With DFT-LDA, we obtain for PbBeS2 in P3m1 a reciprocal of the direction-averaged inverse hole effective mass of 0.531 m_e.
With vdW-DF-cx, we obtain for Ge1 O2 in Cc, monoclinic (remark: doubtful) a reciprocal of the direction-averaged inverse hole effective mass of 3.810 m_e.
Calculations on Ga3 N6 Sc2 Y1 in Cm, monoclinic (lattice fixed to that of YSc2In3N6) with DFT (r2SCAN) yield a reciprocal of the direction-averaged inverse hole effective mass of 0.734 m_e.
Calculations on Au2 In2 O3 S3 in C2, monoclinic with PW91 yield a reciprocal of the direction-averaged inverse hole effective mass of 0.806 m_e.
Calculations on Y2ScAlO6 in P4/mmm with PW91 yield a reciprocal of the direction-averaged inverse hole effective mass of 0.845 m_e.
Calculations on ordered In0.5Al0.5N in P3m1, trigonal (+1.5% axial strain in the [0001] direction) with PBE+D3(BJ) yield a reciprocal of the direction-averaged inverse hole effective mass of 0.364 m_e, an energy relative to the unstrained structure of 2.218 meV/atom and a σ (uniaxial, tension positive) of 3.943 GPa.
With DFT (PBE), we obtain for ordered PbS0.5Se0.5 in C2/m, monoclinic (remark: doubtful) a reciprocal of the direction-averaged inverse hole effective mass of 0.132 m_e.
With DFT (PBEsol), we obtain for ordered Ba0.5Ca0.5TiO3 in R3m, rhombohedral a reciprocal of the direction-averaged inverse hole effective mass of 1.238 m_e.
With DFT (PBEsol), we obtain for Sb2O3 in Pccn (+1% biaxial strain in the (010) plane) a reciprocal of the direction-averaged inverse hole effective mass of 0.852 m_e, an energy relative to the unstrained structure of 0.689 meV/atom and an average in-plane stress (tensile positive) of 0.745 GPa.
Calculations on Al2 Lu1 O6 Y1 in P4/mmm, tetragonal with optB88-vdW yield a reciprocal of the direction-averaged inverse hole effective mass of 0.753 m_e.
Calculations on ordered In0.75Al0.25P0.25As0.75 in R3m, rhombohedral (biaxially strained by +0.75% in the (0001) plane) with DFT-LDA (remark: doubtful: the gap is so narrow that the bands may be inverted) yield a reciprocal of the direction-averaged inverse hole effective mass of 0.056 m_e.
With DFT (r2SCAN), we obtain for Cl4 Cu1 K2 in P4/mmm, tetragonal (lattice fixed to that of K2PdCl4) (remark: doubtful) a reciprocal of the direction-averaged inverse hole effective mass of 1.905 m_e.
Calculations on ordered Mg0.5Zn0.5H2O2 in P2/m, monoclinic with PBE+D3(BJ) (remark: doubtful) yield a reciprocal of the direction-averaged inverse hole effective mass of 1.323 m_e.
With r²SCAN+rVV10, we obtain for ordered AlTe0.5Se0.5 in R3m, rhombohedral a reciprocal of the direction-averaged inverse hole effective mass of 0.367 m_e.
Calculations on P2 Pt1 Se6 Sn1 in C2, monoclinic with r²SCAN+rVV10 yield a reciprocal of the direction-averaged inverse hole effective mass of 1.887 m_e.
With DFT (PBE), we obtain for ZrSiC2 in Cm (at 6 GPa) (remark: doubtful: the gap is so narrow that the bands may be inverted) a reciprocal of the direction-averaged inverse hole effective mass of 1.663 m_e.